the study of a defect (r2SCAN, against HSE06's band edges) run on Cd2OTe (I-42d, tetragonal), Cl dopant on a Te site (ClTe) finished: energy of formation of the defect with the Fermi energy at the gap centre, in the growth limit that favours it = -0.88 eV
r2SCAN run on PrIr2Zn9 (I4_1/amd, tetragonal) finished: formation energy per atom = -0.34 eV/atom
r2SCAN run on AlRuO4 (P2_1/c, monoclinic), He in an interstitial position (He_i) finished: E_bind (single He interstitial) = -2.13 eV, excess volume of the cell with one added He atom over the pristine cell = 3.2 Å^3, Δμ_tot of the cell upon incorporation of a single He atom = 0.00 Bohr magnetons
DD-RSH-CAM run on ErSF (P4/nmm, tetragonal) (remark: 4f levels left out) finished: calculated band gap E_g = 2.66 eV
LDA run on TiGeSi (C2/c), (11-1) surface finished: surface energy = 1.67 J/m^2
r2SCAN run on Fe3Pd2 (I4/mmm, tetragonal), (1 0 5) face finished: work function Φ = 4.64 eV
PET-MAD run on NdIr2Al2 (P4/nmm, tetragonal), (0 0 1) face finished: non-dissociative H2 adsorption energy for structures optimised and evaluated with a machine-learning interatomic potential = -0.10 eV
r2SCAN+rVV10 run on MnAsSe3 (C2/m, monoclinic), (0 1 1) face (remark: may be polar) finished: surface energy = 0.30 J/m^2